Simulation summary

formula	symmetry	system	theory	remark	low-frequency dielectric constant	experiment
SnC	P6_3mc	-	GGA-PBE	doubtful	14.5	-
AlScGa2O6	R-3	-	GGA-PBEsol	-	16.6	-
SnZnCl6	R-3	-	GGA-PBE	-	23.7	-
orthorhombic-II HfO2	-	+2% biaxial strain in the (010) plane	GGA-PBE	-	35.5	unstrained HfO2 (phase not stated): static permittivity 25 (bulk value)
Al3As2Sb	Imm2	-1% biaxial strain in the (001) plane	GGA-PBEsol	doubtful	12.3	-
ZnCd2S2Se	Imm2	-1.6% biaxial strain in the (010) plane	GGA-PBE	doubtful	10.5	-
dolomite-type SrB2SnO6	R-3	+1% biaxial strain in the (0001) plane	GGA-PBE	-	9.8	-
ordered GaP0.5As0.5	P-4m2	-0.5% biaxial strain in the (100) plane	r²SCAN	-	12.2	-
ZnMg2O3	P-3m1	-	GGA-PBEsol	-	9.4	-
GeTi3O8	P-4m2	on the lattice of HfTi3O8	GGA-PBE	-	109.5	-
GeTiO4	Cmmm	-	GGA-PBE	doubtful	149.0	-
ordered Sc0.25Ga0.25Al0.5N	Pm	+4.5% biaxial strain in the (010) plane, other dimensions held	GGA-PBEsol	-	11.9	-
NaI	Fm-3m	-	GGA-PBEsol	-	7.3	static permittivity 7.28 (298 K)
dolomite-type BaB2TiO6	R-3	+2% uniaxial strain along [0001]	GGA-PBEsol	-	17.8	unstrained BaB2TiO6 (R-3): static permittivity 11.5 (ceramic, at microwave frequency)
MgO	Fm-3m	+1.5% biaxial strain in the (111) plane	r²SCAN	-	10.5	unstrained MgO (periclase, Fm-3m): static permittivity 9.8
Zn3S2Se	P3m1	+2.4% biaxial strain in the (11-20) plane, other dimensions held	GGA-PBE	doubtful	10.8	-